Sb_5 adsorbed on pristine CoSi2(111) with an outermost Si-Co-Si trilayer, prior to any reaction with the substrate
functional: r²SCAN+rVV10
remark: this method missed its lab check
energy of the non-flat (heaped or upright) geometry referenced to the flat-lying geometry: 0.50 eV

zinc cluster containing 2 atoms, supported on rhodium(111), prior to any reaction with the substrate
functional: RPBE
remark: the same calculation in r2SCAN+rVV10 missed its lab check
energy of the non-flat (heaped or upright) geometry referenced to the flat-lying geometry: 0.93 eV

Ag_3 on single-layer MoSe2, prior to any reaction with the substrate
functional: rev-vdW-DF2
remark: the same calculation in r2SCAN+rVV10 missed its lab check; the program warned about an electronic state
energy of the non-flat (heaped or upright) geometry referenced to the flat-lying geometry: -0.23 eV

a 5-atom In cluster on Pt(111), unreacted with the surface
functional: RPBE
remark: the same calculation in r2SCAN+rVV10 missed its lab check; a larger cell may hold a lower, longer shape; the heaped form may be barely stable, or a saddle
energy of the non-flat (heaped or upright) geometry referenced to the flat-lying geometry: 1.07 eV

a 5-atom Zn cluster on bare wurtzite ZnO(10-10), unreacted with the surface
functional: r²SCAN+rVV10
remark: this method missed its lab check
energy of the non-flat (heaped or upright) geometry referenced to the flat-lying geometry: 0.35 eV

Cu_6/m-WO3(001) (clean surface), prior to any reaction with the substrate
functional: rev-vdW-DF2
remark: the same calculation in r2SCAN+rVV10 missed its lab check; the flat form isn't level
energy of the non-flat (heaped or upright) geometry referenced to the flat-lying geometry: -0.68 eV

a 6-atom Pd cluster on bare RuO2(110), unreacted with the surface
functional: r²SCAN+rVV10
remark: this method missed its lab check; the slab's magnetism may be an artefact
energy of the non-flat (heaped or upright) geometry referenced to the flat-lying geometry: -0.31 eV

a 3-atom Sn cluster on monolayer 1T-SnS2, unreacted with the surface
functional: r²SCAN+rVV10
remark: this method missed its lab check
energy of the non-flat (heaped or upright) geometry referenced to the flat-lying geometry: 0.78 eV

Nb6 cluster adsorbed on the bare TiN(111) surface with Ti termination, prior to any reaction with the substrate
functional: r²SCAN+rVV10
remark: this method missed its lab check; a larger cell may hold a lower, longer shape; the slab's magnetism may be an artefact
energy of the non-flat (heaped or upright) geometry referenced to the flat-lying geometry: 0.26 eV

Fe_2 on single-layer MoTe2, prior to any reaction with the substrate
functional: rev-vdW-DF2
remark: the same calculation in r2SCAN+rVV10 missed its lab check; an atom lies within the surface; rests on an intact structure that is metastable against reacting with the surface
energy of the non-flat (heaped or upright) geometry referenced to the flat-lying geometry: -1.17 eV

5-atom rhenium nucleus on the clean AlN(10-10) surface, prior to any reaction with the substrate
functional: r²SCAN+rVV10
remark: this method missed its lab check; a larger cell may hold a lower, longer shape
energy of the non-flat (heaped or upright) geometry referenced to the flat-lying geometry: 0.26 eV

Re_2 on clean distorted-cubic TaN(100), prior to any reaction with the substrate
functional: r²SCAN+rVV10
remark: this method missed its lab check; rests on an intact structure that is metastable against reacting with the surface; the slab's magnetism may be an artefact; a soft, vacancy-free slab, unlike the real crystal
energy of the non-flat (heaped or upright) geometry referenced to the flat-lying geometry: 3.02 eV